Simulation summary

r2SCAN predicts that Y6CoSn2 (space group P31m, no. 157) has a D(E) averaged from about 0.4 eV below to about 0.4 eV above EF of 1.142 states/eV per atom. r2SCAN predicts that Ta on the W site in WPt3 (space group P6_3/mmc, no. 194) (1 in 6) has a D(E) averaged from about 0.4 eV below to about 0.4 eV above EF of 0.516 states/eV per atom. BEEF-vdW predicts that neutral interstitial Y in YGaAl2 (space group P4/mmm, no. 123) (32-atom cell) has a D(E) averaged from about 0.4 eV below to about 0.4 eV above EF of 0.430 states/eV per atom. PBEsol predicts that a neutral H interstitial in YbSi3 (space group I4/mmm) (64-atom cell) has a D(E) averaged from about 0.4 eV below to about 0.4 eV above EF of 0.711 states/eV per atom. r2SCAN gives a neutral Co monovacancy (10-fold site) in ThCo9Si2 (space group I4_1/amd, no. 141) (24-atom cell) a D(E) averaged from about 0.4 eV below to about 0.4 eV above EF of 0.956 states/eV per atom, a spin polarization near the Fermi level of -47.96 % and a maximum spin magnetic moment on a single atom of 1.675 μB. PBEsol gives Ir5Cu2 (space group Immm, no. 71) a D(E) averaged from about 0.4 eV below to about 0.4 eV above EF of 0.940 states/eV per atom. HSE06 predicts that Cr6GaGe (space group Pm-3, no. 200) has a D(E) averaged from about 0.4 eV below to about 0.4 eV above EF of 0.554 states/eV per atom. HSE06 gives Re substituting for Ir in fcc Ir (space group Fm-3m) (3.7% Re) (remark: doubtful) a D(E) averaged from about 0.4 eV below to about 0.4 eV above EF of 0.570 states/eV per atom. PBEsol predicts that a neutral N interstitial in Pd6CuGa (space group P4/mmm) (32-atom cell) (remark: doubtful: the cells may differ in a second way, such as a distortion that only some of them made, so their differences needn't come from the stated change) has a D(E) averaged from about 0.4 eV below to about 0.4 eV above EF of 0.850 states/eV per atom. PBEsol gives F on the O site (next to 1 Ir) in Ba2IrO4 (space group I4/mmm, no. 139) (1 in 20) a D(E) averaged from about 0.4 eV below to about 0.4 eV above EF of 0.407 states/eV per atom. r2SCAN predicts that neutral C on the Al site in Zr3W3Al2C4 (space group P-3m1, no. 164) (48-atom cell) has a D(E) averaged from about 0.4 eV below to about 0.4 eV above EF of 0.375 states/eV per atom. r²SCAN+D3(BJ) predicts that a neutral Ca monovacancy in CaZnSi (space group P6_3/mmc, no. 194) (54-atom cell) (remark: doubtful) has a D(E) averaged from about 0.4 eV below to about 0.4 eV above EF of 0.192 states/eV per atom. LAK gives Fe on the Co site in TiCo2P2 (space group P-3m1, no. 164) (16.7% Fe) a D(E) averaged from about 0.4 eV below to about 0.4 eV above EF of 0.704 states/eV per atom. PBEsol gives a neutral Co monovacancy (next to 12 Co) in IrCo7 (space group Fm-3m, no. 225) (32-atom cell) a D(E) averaged from about 0.4 eV below to about 0.4 eV above EF of 1.335 states/eV per atom, a spin polarization near the Fermi level of -39.96 % and a maximum spin magnetic moment on a single atom of 1.901 μB. HSE06 gives a neutral S monovacancy (site 2 of 4) in ZrWMo2S8 (space group P-6m2, no. 187) (36-atom cell) a D(E) averaged from about 0.4 eV below to about 0.4 eV above EF of 0.109 states/eV per atom. HSEsol gives Ag4Cu5 (space group Cm, no. 8) a D(E) averaged from about 0.4 eV below to about 0.4 eV above EF of 0.235 states/eV per atom. r²SCAN+D3(BJ)-ATM predicts that a neutral F monovacancy in LiTcF6 (space group Fm-3m, no. 225) (32-atom cell) (remark: doubtful: the average over energy may be far from the value at the Fermi level itself, and can even change the other way) has a D(E) averaged from about 0.4 eV below to about 0.4 eV above EF of 1.004 states/eV per atom. r2SCAN gives Ag on the Ni site in Zr2Ti3Ni2 (space group C2/m, no. 12) (1 in 8) a D(E) averaged from about 0.4 eV below to about 0.4 eV above EF of 1.048 states/eV per atom. LDA gives cubic perovskite BaMoO3 (space group Pm-3m) a D(E) averaged from about 0.4 eV below to about 0.4 eV above EF of 0.381 states/eV per atom. PBEsol gives Cl on the Se site in La4Te2SeS (space group P2/m, no. 10) (1 in 4) (remark: doubtful: the average over energy may be far from the value at the Fermi level itself, and can even change the other way) a D(E) averaged from about 0.4 eV below to about 0.4 eV above EF of 0.567 states/eV per atom. r2SCAN gives In on the Mg site in MgZrRh (space group P4/nmm, no. 129) (1 in 18) a D(E) averaged from about 0.4 eV below to about 0.4 eV above EF of 0.566 states/eV per atom. HISS gives V2Te3 (space group R-3) (remark: not the ground state) a D(E) averaged from about 0.4 eV below to about 0.4 eV above EF of 0.296 states/eV per atom, a spin polarization near the Fermi level of 37.61 % and a maximum spin magnetic moment on a single atom of 2.720 μB. PBEsol predicts that a neutral Zn vacancy (next to 5 Ni, 8 Zn and 1 Zr) in ZrNi5Zn7 (space group C2) (26-atom cell) has a D(E) averaged from about 0.4 eV below to about 0.4 eV above EF of 0.593 states/eV per atom. r²SCAN+SOC predicts that WTi2Si2C5 (space group R3m, no. 160) (remark: doubtful: the average over energy may be far from the value at the Fermi level itself, and can even change the other way) has a D(E) averaged from about 0.4 eV below to about 0.4 eV above EF of 0.259 states/eV per atom.